First-principles data

r2SCAN+rVV10 predicts that cubic AlSb(100) covered by cubic BaMoO3(100) has a shortest film–substrate distance of 1.81 Å and an interface dipole barrier of -1.54 eV.
r2SCAN+rVV10 predicts that TiO2(100) [P4_2/mnm] covered by TaN(10-10) [P-6m2] has a shortest film–substrate distance of 2.02 Å and an interface dipole barrier of -0.682 eV.
r2SCAN+rVV10 gives cubic KCl(100) covered by cubic YSb(100), coincidence cell 2 a shortest film–substrate distance of 2.93 Å and an interface dipole barrier of 1.48 eV.
r2SCAN+rVV10 gives rock-salt LiF(100) covered by α-W(100) a shortest film–substrate distance of 2.49 Å and an interface dipole barrier of 2.63 eV.
r2SCAN+rVV10 predicts that cubic SrO(100) covered by hexagonal LaCu2(0001), coincidence cell 2 has a shortest film–substrate distance of 2.06 Å and an interface dipole barrier of 2.82 eV.
r2SCAN+rVV10 predicts that SnSe(100) [Pnma] covered by fcc Au(111) has a shortest film–substrate distance of 2.76 Å and an interface dipole barrier of 0.932 eV.
r2SCAN+rVV10 gives P-6m2 NbN(10-10) on F-43m GaN(100) a shortest film–substrate distance of 1.98 Å and an interface dipole barrier of 0.832 eV.
r2SCAN+rVV10 predicts that tetragonal BiOCl(001) covered by cubic Fe(110), coincidence cell 2 has a shortest film–substrate distance of 2.36 Å and an interface dipole barrier of 0.545 eV.